Calculated properties

formula, space group, functional, computed bandgap energy [eV]
TlBO₂, "P2₁, No. 4", HSE06, 3.93